DFT results

* C<sub>6</sub>H<sub>8</sub>N<sub>2</sub>O<sub>2</sub>S<sub>2</sub> (P2<sub>1</sub>/c, no. 14): r2SCAN+rVV10 electrons per atom (filled shells, N 2p) 3.4, band centre from the valence band top (filled shells, N 2p) -4.49 eV, electrons per atom (filled shells, S 3p) 2.7, band centre from the valence band top (filled shells, S 3p) -4.36 eV